Calculations on the reaction O-Mg(C5H5)* + H2O + H2O → O-Mg(OH)* + CpH + H2O (co-reactant's ligand exchange; following O-H* + MgCp2 → O-Mg(C5H5)* + CpH; the grafted Mg is bonded to one O and one OH of the surface) on α-cristobalite SiO2(101) with 4.9 single silanols per nm² (1.63 nm² cell) with ωB97M-V//r2SCAN+rVV10 (remark: not checked against measurements) yield a binding energy of both co-adsorbed molecules before reaction, negative if bound of -1.88 eV, an energy of reaction between isolated reactants and isolated products of -0.06 eV, a reaction energy from separated reactants to adsorbed products, before desorption of -1.58 eV and a total desorption energy of the two gaseous products of 1.52 eV.
Calculations on the etch reaction NiCl2(s) + CH4(g) → NiCl(CH3)(g) + HCl(g) of crystalline NiCl₂ (R-3m) with RPBE//r2SCAN+rVV10 (remark: only r2SCAN+rVV10 has a lab check's verdict) yield a ΔE_rxn per atom removed (overall reaction) of 2.69 eV.
With HSE06 ΔSCF on r2SCAN geometries, we obtain for an In atom (with a share of the trapped electrons; neighbours O at 2.12, 2.14, 2.17 and 2.22 Å; nearest metal Ga at 2.75 Å; 3.86 Å from the defect) at interstitial H (charge -1; as a hydroxyl; nearest metals Ga at 2.5 Å, Ga at 2.7 Å, In at 2.8 Å, In at 3.0 Å and Ga at 3.2 Å) in amorphous indium gallium zinc oxide with an atomic ratio of In:Ga:Zn = 2:3:1 (remark: not checked against measurements; a learned potential made the glass; it may ionize in a larger cell; metals trap two of the electrons, and in HSE06 such forms are almost never as stable as charge +1; without the cell's charged background, about 0.2 eV higher per unit of positive charge) a ΔEB(In 3d) with respect to the pristine-film In average of -0.45 eV.
Calculations on carbon substituting for indium (C_{In}) in zinc-blende InP with HSE06 hybrid DFT (remark: this method missed its lab check) yield an upper limit of the stable charge-state range of 1 e.
Calculations on gaseous InF3(py) (name: trifluoro(pyridine)indium) with binary-encounter-Bethe (BEB) theory on Hartree-Fock orbitals with an ωB97M-V threshold (remark: not checked against measurements) yield a 100 eV total electron ionisation (EI) cross-section of 16.5 Å², a 200 eV total electron ionisation (EI) cross-section of 14.4 Å², a 500 eV total electron ionisation (EI) cross-section of 9.22 Å² and a 1000 eV total electron ionisation (EI) cross-section of 5.80 Å².
With HISS, we obtain for Y on Hf's site in HfO2 (Pca21) (net spin 1 μB at charge 0 and 0 μB at charge -1) (remark: the same atoms are lower as another defect; the host itself traps this carrier about as well; this method missed its lab check) an acceptor ionization energy (0/-) of 1.04 eV and a (0/-) CTL below the CBM of 5.93 eV.
Calculations on Sb on Si's site next to Zn on Si's site in diamond cubic Si (Fd-3m) (charge 0, spin 1/2, about Cs symmetry, nucleus: Si with 4 Si at 2.35 to 2.36 Å, 3.79 Å from the atom with the most spin, mean of 2 alike, the higher in isotropic coupling's size of 2 such) with r2SCAN on HSE06 geometries (remark: probably depends on the cell's size) yield a site spin magnetisation (Voronoi-cell integration) of 0.018 electrons.
With ωB97X-D3(BJ), we obtain for gaseous CClBrI2 (name: bromochlorodiiodomethane) a stockholder (Hirshfeld) charge on C of -0.07 e, a stockholder (Hirshfeld) charge on Cl of -0.01 e, a stockholder (Hirshfeld) charge on Br of 0.00 e and a Hirshfeld partial charge on each iodine atom of 0.04 e.
With r2SCAN+rVV10//rev-vdW-DF2, we obtain for the reaction cyclo[CH2CH2CH2CH2CH2CH]* → cyclo[CH2CH2CH2CH2CHCH]* + H* on Si-terminated TiSi(210) (axes b < c < a) (remark: not checked against measurements) a ΔEr (each adsorbed species calculated separately) of 0.32 eV.
Calculations on the etch step F2(g) → F (on a further Ge) + F (on the site's own Ge), with none of the surface's bonds parted (the first reaction of F2 near the Ge-Si dimer bond of (*Ge)2(*SiF)GeF) on Si0.5Ge0.5(100)-(2×1), with one F on each dimer atom (1.22 nm² cell) with rev-vdW-DF2//r2SCAN+rVV10 (remark: not checked against measurements; a structure isn't fully relaxed; its electronic state is in doubt; one random arrangement of the alloy) yield a reaction energy referenced to the separated reactants of -4.26 eV.
With harmonic transition-state theory on RPBE//rev-vdW-DF2, we obtain for the reaction Si2H6* → 2 SiH3* on Si-terminated tetragonal MoSi2(112) precovered with 7.3 O per nm² (in-plane cell area 1.24 nm²) (remark: the surface itself rearranges; the layer rearranges into a lower form than its reference; the layer has a lower arrangement that the search missed; counts from the reactant's rearranged layer; may include a further rebuilding of the surface; DFT didn't follow the whole path) a log10 of the reverse reaction rate per site in s⁻¹ at unit coverages and 300 °C of -8.4.
With transition-state theory on r2SCAN+rVV10, we obtain for (cyclopentadienyl)indium adsorbed on clean (110) facet of Mo (A = 1.12 nm² per cell) (remark: the adsorbed molecule has a nearly broken bond) an Arrhenius activation energy Ea,des for desorption of the intact molecule, T = 250 °C of 2.71 eV, a log10 of the pre-exponential factor for molecular desorption in s⁻¹ at 250 °C of 17.1, a log10 k_des (k_des in s⁻¹) for desorption of the intact molecule at 150 °C of -15.2, a log10 k_des (k_des in s⁻¹) for desorption of the intact molecule at 250 °C of -9.0, a log10 k_des (k_des in s⁻¹) for desorption of the intact molecule at 350 °C of -4.8 and a log10 k_des (k_des in s⁻¹) for desorption of the intact molecule at 450 °C of -1.8.
Calculations on an O atom (bonded to 1 In and 3 Zn; 2.93 Å from the defect) at an O vacancy holding two H (charge +2; as one H on metal and a hydroxyl; the missing O was bonded to 2 In and 2 Zn; nearest metals Zn at 1.9 Å, In at 2.0 Å, In at 2.3 Å, Zn at 3.0 Å and Zn at 3.5 Å) in non-crystalline In-Zn oxide of metal composition In:Zn = 1:2 with LAK on r2SCAN geometries (remark: such values missed their lab check; a learned potential made the glass) yield a ¹⁷O NMR quadrupolar coupling parameter C_Q of 2.33 MHz.
With transition-state theory on RPBE//r2SCAN+rVV10, we obtain for the reaction Si2H6(g) → Si2H5* + H* (dissociative adsorption; Si2H5 goes to the P atom and H to the Si atom) at the two atoms of one dimer (bare Si and bare P) on clean Si(001)-2×1 (2.36 nm² cell) (remark: r2SCAN+rVV10 missed its lab check on barriers) a lg(r/s⁻¹) per free surface site, gas → TS, 1 Torr, 400 °C of -3.1, a lg(r/s⁻¹) per free surface site, gas → TS, 1 Torr, 600 °C of -2.0, a lg(r/s⁻¹) per free surface site, gas → TS, 1 Torr, 800 °C of -1.2 and a lg(r/s⁻¹) per free surface site, gas → TS, 1 Torr, 1000 °C of -0.7.
With r2SCAN+rVV10//rev-vdW-DF2, we obtain for SiClN(CH₃)₂(a) → SiN(CH₃)₂(a) + Cl(a) on the (110) face of CsCl-prototype RuSi terminated by both Ru and Si (remark: the same calculation in rev-vdW-DF2 missed its lab check) an activation energy (Ea) relative to the adsorbed reactant state of 0.82 eV.
Calculations on Lu₂AlSi₂ (lutetium aluminum silicide) (Immm, No. 71) (relaxed using the r2SCAN functional, a the shortest axis and c the longest) with r2SCAN + SOC + Boltzmann transport with a constant relaxation time (remark: the same calculation in r2SCAN missed its lab check on Hall coefficients for a constant mean free path; so anisotropic that a polycrystal's value can lie far from the mean) yield an ordinary Hall effect (OHE) coefficient in a weak a-axis magnetic field at 295 K (negative for electrons) of 3.78 ×10⁻¹⁰ m³/C, a normal Hall coefficient at 295 K (low field along b, negative for n-type conduction) of 6.53 ×10⁻¹⁰ m³/C, an ordinary Hall coefficient R0 in the low-field limit (T = 295 K, H ∥ c, negative for electrons) of 2.06 ×10⁻¹⁰ m³/C and an ordinary RH at 295 K (low-field limit, directional average, negative if electron-like) of 4.12 ×10⁻¹⁰ m³/C.
Calculations on an O atom (neighbours Ga at 1.89 Å (which has 5 O), Zn at 2.05 Å (4 O), Zn at 2.10 Å (5 O), In at 2.19 Å (4 O)) in a-InGaZnO₄ (cooling rate 3 K/ps) (quenched, defect-free, sample ID 7) with HSE06 ΔSCF on r2SCAN geometries (remark: not checked against measurements; a learned potential made the glass) yield a ΔEB(O 1s) with respect to the pristine-film O average of -0.04 eV.
Calculations on gaseous NbMe4⁺ (cation of: tetramethylniobium) with ωB97M-V//ωB97X-D3(BJ) yield a ground-state multiplicity of 1.
With ωB97M-V/C-PCM//B3LYP-D4, we obtain for Si–F bond cleavage in SiH₃-F by H2O in aqueous solution (associative pathway in pure water, 3 extra explicit H2O) (remark: this method missed its lab check) a ΔG‡ at 25 °C (maximum rise in G from the reactants or any prior minimum) of 72.8 kJ mol⁻¹ and a lg(k/s⁻¹) per bond from Eyring theory in pure H2O at 25 °C of 0.0.
Calculations on an isolated pair of neutral P and Ca atoms (lowest electronic state found, relative to the separate atoms) with scalar-relativistic ωB97M-V (remark: not checked against measurements) yield a pair interaction energy at an interatomic distance of 0.45 Å of 946.6 eV, a pair interaction energy at an interatomic distance of 0.5 Å of 708.7 eV, a pair interaction energy at an interatomic distance of 0.6 Å of 429.2 eV, a pair interaction energy at an interatomic distance of 0.7 Å of 282.6 eV, a pair interaction energy at an interatomic distance of 0.8 Å of 191.9 eV and a pair interaction energy at an interatomic distance of 0.9 Å of 126.5 eV.
With HISS, we obtain for interstitial H near the interface of monoclinic HfO2(001) on amorphous SiO2 (5.6 Å into the monoclinic HfO2 from interface 2, bonded to 1 O at charge +1, bonded to 3 Hf at charge -1, Fermi level at the VBM of monoclinic HfO2, against H2 molecules) (remark: one site in one model; its depth differs with its charge; not checked against measurements) a defect formation energy in charge state -1 of 5.93 eV.
Calculations on the complex formed by phosphorus substituting for nitrogen and the fluorine interstitial (P_{N}–Fᵢ) in wurtzite GaN (charge 0, spin 1/2, about Cs symmetry, nucleus: Ga with 3 N at 1.92 to 1.95 Å, 1 F at 2.11 Å and 1 P at 2.35 Å, 2.35 Å from the atom with the most spin) with HSE06 hybrid DFT (remark: this charge is never the stable one) yield a ⁶⁹Ga quadrupole coupling constant of 38.5 MHz, an EFG asymmetry parameter η of 0.01, a site spin magnetisation (Voronoi-cell integration) of 0.050 electrons, a s-orbital spin population in the atom's PAW sphere of 0.002 electrons, a spin-up minus spin-down p occupation in the atom's PAW sphere of 0.028 electrons and a d contribution to the site's PAW-sphere spin magnetisation of 0.010 electrons.
With r2SCAN-D4//ωB97X-D3(BJ), we obtain for the loss of CO from Ru(CO)₃(N₂) to give Ru(CO)₂(N₂) in the gas phase (remark: not checked against measurements) a bond strength (BDE, 0 K) of 1.91 eV.
With HSE06 hybrid DFT, we obtain for polar orthorhombic (Pca21) ZrO2 with La on 6.25% of the cation sites, Ce on 3.12% of the cation sites and compensating vacancies on 1.56% of the O sites (stress-free, one quasi-random Zr29La2CeO63 cell, single domain, axis 1 the long one and 3 along the polarization as counted from fluorite) (remark: not checked against measurements) a 33 component of the piezoelectric strain tensor d of -1.9 pm/V, a 31 component of the piezoelectric strain tensor d of -3.9 pm/V, a 32 component of the piezoelectric strain tensor d of -2.6 pm/V, a 15 component of the piezoelectric strain tensor d of -5.0 pm/V, a 24 component of the piezoelectric strain tensor d of 7.8 pm/V and an effective d33,f of a film clamped by its substrate, along c of -3.76 pm/V.
Calculations on the gas-phase ion-pair formation e⁻ + BCl(NMe2) → BCl⁻ + NMe2⁺ + e⁻ with ωB97M-V//ωB97X-D3(BJ) (remark: not checked against measurements; a ground state's spin is unsure; the ion is taken intact, though it has a lower isomer) yield a thermochemical onset at 0 K of 12.51 eV.
Calculations on the Pd-Bi compound PdBi (P2₁/c, No. 14) (geometry optimized at the r²SCAN level, axis convention a < c < b) with r2SCAN + SOC yield a ρ·λ (constant-MFP model, with ρ taken as 3/Tr σ) of 16.7 ×10⁻¹⁶ Ω m².
Calculations on *AlH₂Cl → *AlHCl + *H on the Al/Ir-terminated IrAl(110) facet with rev-vdW-DF2 (remark: this method puts whole depositions too far uphill; a bond is so stretched that an adsorbate may be little more than its pieces) yield a ΔEr (each adsorbed species calculated separately) of -0.25 eV.
With r2SCAN meta-GGA, we obtain for V_O in a-Ga-Zn-O (Ga:Zn = 1:1) (EF at the CBM, referenced to ½O₂) (remark: a learned potential made the glass; not checked against measurements) a standard deviation of the defect formation energy across sites (q = +2) of 0.86 eV and a standard deviation of the defect formation energy across sites (q = 0) of 0.35 eV.
With optB88-vdW//rev-vdW-DF2, we obtain for ring cleavage of surface-bound cyclo[C(CH₂CH₃)(O)CHCHCHCH] to give the open-chain species CH₃CH₂C(O)CHCHCHCH* on Ru(0001) (remark: the same calculation in rev-vdW-DF2 missed its lab check) an activation energy (Ea) relative to the adsorbed reactant state of 0.64 eV.
With binary-encounter-Bethe (BEB) theory on Hartree-Fock orbitals with an ωB97M-V threshold, we obtain for gaseous GaCl3(py) (name: trichloro(pyridine)gallium) (remark: not checked against measurements) an electron-impact ionization rate constant (Maxwellian EEDF, Te = 2 eV) of 3.7e-16 m³/s, an electron-impact ionization rate constant (Maxwellian EEDF, Te = 3 eV) of 3.6e-15 m³/s, an electron-impact ionization rate constant (Maxwellian EEDF, Te = 5 eV) of 2.7e-14 m³/s and an electron-impact ionization rate constant (Maxwellian EEDF, Te = 10 eV) of 1.5e-13 m³/s.
Calculations on the gas-phase dissociation ScCp2⁺ → ScCp⁺ + Cp with ωB97M-V//ωB97X-D3(BJ) (remark: not checked against measurements) yield a ΔE of dissociation at 0 K of 4.70 eV.
With r2SCAN meta-GGA, we obtain for ZnO (zinc oxide) (P6₃mc, No. 186) (hexagonal wurtzite, shear plane (112̄0), shear direction [0001], cell otherwise free to deform) (remark: past the first instability in r2SCAN) a shear stress based on instantaneous area at a shear strain γ of 28% of 10.0 GPa, a shear stress based on instantaneous area at a shear strain γ of 29.4% of 10.2 GPa, a shear stress based on instantaneous area at a shear strain γ of 31.5% of 9.92 GPa and a shear stress based on instantaneous area at a shear strain γ of 35% of 2.26 GPa.